Within r²SCAN+rVV10 on rev-vdW-DF2 geometries, an ordered monolayer of the carboxylic acid C13H26O2 (R-COOH → RCOO* + ½ H2, R = dodecyl) on clean Re(0001) (molecular coverage 3.81 nm⁻², 1 per periodic cell) (remark: not checked against measurements) is found to have a reaction energy per molecule (from the uncoated surface and the gas, negative if favourable) of -2.54 eV and a work function of the uncoated surface of 5.18 eV.
Within r²SCAN with semicore states, a Zn atom (bonded to 4 O at 1.88 to 2.09 Å) in amorphous 2:1:3 indium-gallium-zinc oxide (quenched sample no. 4, free of defects) (remark: such values missed their lab check; a learned potential made the glass) is found to have a quadrupole coupling C_Q of ⁶⁷Zn of -23.9 MHz.
The nitrogen-aluminum pair (N(O)–Al(Hf)) in hafnium zirconium oxide (HfZrO₄) (Pc) (polar orthorhombic phase, Hf and Zr in alternate (001) planes, charge +1, spin 1/2, on the O site with 2 Hf and 1 Zr at a mean 2.11 Å, about C1 symmetry, nucleus: Zr with 6 O at 2.03 to 2.22 Å and 1 N at 2.36 Å, 2.36 Å from the atom with the most spin) was studied in PBEsol on HSE06 geometries, where its quadrupole coupling eQVzz/h of ⁹¹Zr equals -28.9 MHz and its net spin on the atom (in its Voronoi cell) equals -0.008 electrons.
Within r2SCAN, iron substituting for silicon in sinoite (Si₂N₂O) (net spin moment: 3 μB for charge +1, 4 μB for charge 0) (remark: the spin is unsure; this method missed its lab check) is found to have a transition level above valence band (+1/0) of 0.13 eV and a transition level below conduction band (+1/0) of 5.50 eV.
A neutral As atom on N's site in hydrogen-covered AlN(0001) (three-quarter H coverage of the outermost atoms, 1.00 nm² cell) was studied in r²SCAN+rVV10 (remark: this method missed its lab check; includes a rearrangement of the surface), where its segregation energy from the sixth atomic layer to the second atomic layer (negative if favourable) equals -3.06 eV and its segregation energy from the sixth atomic layer to the fourth atomic layer (negative if favourable) equals -0.61 eV.
An S atom (in C2H5S; bonded to C, and to C of the surface) of reacted EtSH (split into C2H5S (on C) and H (on C)) on (2×1)-reconstructed bare diamond(100) surface with unbuckled dimers (at a coverage of 0.99/nm²) was studied in PBEsol ΔSCF on r²SCAN+rVV10 geometries (remark: its lab check passed, but had no case like this; other products may be lower), where its core-level S 2p3/2 binding energy (from the vacuum level of the adsorbate-free surface, calibrated to one measured line) equals 168.17 eV.
Within HSE06, boron substituting for zirconium in ZrSiO₄ (I4₁/amd) (using elemental reference phases for the atomic chemical potentials) (remark: a hybrid suits this metal reservoir poorly; not checked against measurements) is found to have a formation energy with Fermi level in mid gap of 8.20 eV, a most stable charge with Fermi level in mid gap of -1 e, a formation energy with Fermi level at valence band top (charge +3) of 7.32 eV, a formation energy with Fermi level at valence band top (charge +2) of 7.92 eV, a formation energy with Fermi level at valence band top (charge +1) of 8.79 eV and a formation energy with Fermi level at valence band top (charge -1) of 11.43 eV.
Cu on Al's site at the coherent twin boundary on (111) in Al-Sc compound Al₃Sc (Pm3̄m) (twinned by reflection, its bulk site taken as zero) was studied in RPBE on rescaled r²SCAN geometries (VASP) (remark: not checked against measurements), where its site energy (0.0 Å from the fault's middle, beside 8 Al and 4 Sc) equals -0.093 eV and its site energy (2.3 Å from the fault's middle, beside 8 Al and 4 Sc) equals 0.034 eV.
The reaction Si2H6(g) → SiH3* + SiH3* (dissociative adsorption; SiH3 goes to the N atom and SiH3 to the Al atom) at two bonded surface atoms (bare Al and bare N) on bare AlN(112̄0) (computational cell spanning 1.07 nm^2) was studied in rev-vdW-DF2//r²SCAN+rVV10 (remark: not checked against measurements), where its adsorption energy before reaction (negative if bound) equals -1.63 eV and its reaction energy (from the separated reactants to the product) equals -2.15 eV.
Within binary-encounter-Bethe (BEB) theory on G0W0 levels//ωB97X-D3(BJ), gaseous Zn(Me-amd) (name: (N,N'-dimethylacetamidinato)zinc) (remark: not checked against measurements) is found to have a total electron-impact ionization cross section at 50 eV of 17.4 Å², a total electron-impact ionization cross section at 70 eV of 18.5 Å², a total electron-impact ionization cross section at 100 eV of 18.3 Å², a total electron-impact ionization cross section at 200 eV of 15.2 Å², a total electron-impact ionization cross section at 500 eV of 9.42 Å² and a total electron-impact ionization cross section at 1000 eV of 5.89 Å².
nitrogen grain boundary diffusion in fcc rhodium at the Σ9 (114)[11̄0] symmetric tilt GB was studied in r2SCAN (remark: this method missed its lab check), where its energy of the substitutional N above the most stable state of N there equals 1.46 eV and its energy of the interstitial N above the most stable state of N there equals 0.00 eV.
The fluorine-fluorine pair (Fᵢ–F(C)) in 4H-SiC (C_k site, net magnetic moment 1 μB when the charge is +1 and 0 μB when it is 0) was studied in DD-r²SCAN, where its transition level above valence band (+1/0) equals 2.95 eV and its transition level below conduction band (+1/0) equals 0.56 eV.
ZrCl₄ adsorbed on the bare (111) surface of Si in a (2×2) adatom plus rest-atom reconstruction (undissociated, 0.65 molecules/nm²) was studied in r²SCAN+rVV10 (remark: this method missed its lab check; partly dissociated, with a bond stretched by over 18%; at best metastable, as a reacted form is lower in r2SCAN+rVV10), where its adsorption energy (negative if bound) equals -1.32 eV.
Within ωB97M-V with measured sublimation enthalpies, the reaction Mo(PhEt)2(g) → Mo(s) + 2 PhEt(g) (PhEt: ethylbenzene) (remark: this method missed its lab check) is found to have a reaction enthalpy at 298 K of -2.01 eV.
W on Hf's site in HfO2 (Pca21) (charge -2, spin 1, about C1 symmetry, nucleus: Hf with 7 O at 2.04 to 2.30 Å and 1 W at 2.88 Å, 2.88 Å from the atom with the most spin) was studied in DD-PBE0 on HSE06 geometries (remark: hardly checked against measurements for such a metal; this charge is never the stable one; the electron may be partly the host's own; the isotropic part lacks core polarization), where its isotropic ¹⁷⁷Hf hyperfine coupling a equals -8.89 MHz and its axial ¹⁷⁷Hf hyperfine coupling b (A∥ = a + 2b) equals -0.87 MHz.
Within r2SCAN, an O atom (bonded to 1 In, 1 Ga and 2 Zn; 2.92 Å from the defect) at interstitial H (charge -1; as a hydroxyl; nearest metals Ga at 2.4 Å, Zn at 2.4 Å, In at 2.7 Å, Ga at 3.0 Å and Ga at 3.0 Å) in amorphous 1:3:2 indium-gallium-zinc oxide (remark: not checked against measurements; a learned potential made the glass; metals trap two of the electrons, and in HSE06 such forms are almost never as stable as charge +1; without the cell's charged background, about 0.2 eV higher per unit of positive charge; with the core hole its sign may differ) is found to have an initial-state O 1s binding-energy shift (relative to its element's mean in the defect-free film) of 0.30 eV and an initial-state O 1s binding-energy shift (relative to the same atom without the defect) of 0.01 eV.